Computed values

cobalt at the coincidence-lattice interface between Cu(111) and the C-terminated (-1-1-1) face of cubic 3C-SiC (Γ = 1/0.72 atoms/nm², 13:9 interface supercell, twisted by 13.9°, SiC lattice strained -1.4% and -1.4%) was studied in RPBE (remark: the same calculation in r2SCAN missed its lab check; an idealized interface, with no sites tried inside the SiC; includes a transfer of charge that parted faces wouldn't have), where its Δ(2γ_int) per solute atom in the Rice-Wang model, solute on the SiC fracture surface (negative = embrittling) equals -0.07 eV.
The band of the Ge-Cl stretch of Cl bonded to Ge (one mode per cell) at the reacting site before the step H(g) + Cl* → HCl(g) (at a surface Ge atom next to Si) on Cl-terminated Si(001)-(2×1) (in-plane cell area of 2.4 nm²) was studied in rev-vdW-DF2, where its harmonic frequency ω equals 383 1/cm.
Within scalar-relativistic r2SCAN, an isolated pair of neutral Cu and As atoms (lowest electronic state found, spin-unrestricted) is found to have a S² expectation value at an internuclear distance of 1.2 Å of 2.01, a S² expectation value at an internuclear distance of 1.3 Å of 2.01, a S² expectation value at an internuclear distance of 1.4 Å of 2.01, a S² expectation value at an internuclear distance of 1.5 Å of 2.01, a S² expectation value at an internuclear distance of 1.6 Å of 2.01 and a S² expectation value at an internuclear distance of 1.8 Å of 2.01.
Within r2SCAN, v_Ti in anatase TiO2 in No. 141 (charge-state-specific ground-state geometry) (remark: a doubtful state; not checked against measurements) is found to have a relaxation volume of the defect with charge 0 of 6.3 Å^3.